First-principles data

r²SCAN run on Mg3Te2S [Cc], at p = 1.5 GPa finished: calculated minimum vertical band gap = 3.073 eV
sX-LDA run on nitrogen(IV) oxide [P-1] finished: calculated minimum vertical band gap = 4.178 eV
evGW@r²SCAN run on ScSeF [C2/m], under biaxial strain of +1.5% in the (001) plane finished: calculated minimum vertical band gap = 4.146 eV
HSE run on Cd3BeSe4 [I-42m] finished: calculated minimum vertical band gap = 2.016 eV
AM05 run on GaB2NP2 [P3m1], fixed GaB2NAs2 cell finished: calculated minimum vertical band gap = 0.594 eV
M06-SX run on ordered Ge0.75Si0.25 [P-4m2], at p = 2 GPa finished: calculated minimum vertical band gap = 1.177 eV
r²SCAN+D3(BJ) run on BiTeF [P3m1], uniaxial strain ε = +1.6% along [11-20] finished: calculated minimum vertical band gap = 1.433 eV
GW (G0W0 from PBE) run on dilithium oxide [Fm-3m], uniaxial strain ε = +1.5% along [111] finished: calculated minimum vertical band gap = 7.748 eV